r2SCAN meta-GGA predicts that SrNi2Zn [R3m, no. 160] has a formation energy of -0.13 eV per atom. r2SCAN+U gives LaUCl6 [P-6, no. 174] a formation energy of -2.54 eV per atom. r2SCAN meta-GGA gives SrCaSn2O6 [Pmc21, no. 26] a formation energy of -2.48 eV per atom. r2SCAN meta-GGA predicts that Fe2CoNiN [P4/mmm, no. 123] has a formation energy of -0.06 eV per atom. r2SCAN+rVV10 gives BiCdO2F [P21/m, no. 11] a formation energy of -1.69 eV per atom. r2SCAN+rVV10 gives Fr4RuO4 [I4/m, no. 87] a formation energy of -1.35 eV per atom. r2SCAN meta-GGA predicts that Al2SbO6 [P42/mnm, no. 136] has a formation energy of -2.35 eV per atom. r2SCAN+rVV10 gives K2CdSnCl6 [R3, no. 146] a formation energy of -1.70 eV per atom. r2SCAN meta-GGA predicts that MgFe22B6 [Fm-3m, no. 225] has a formation energy of -0.10 eV per atom. r2SCAN meta-GGA gives PmTbS3 [Pnma] a formation energy of -2.41 eV per atom. r2SCAN meta-GGA gives Mg8NiPt2 [Immm, no. 71] a formation energy of -0.42 eV per atom. r2SCAN+U gives NaFe3V3O12 [P1, no. 1] a formation energy of -2.11 eV per atom.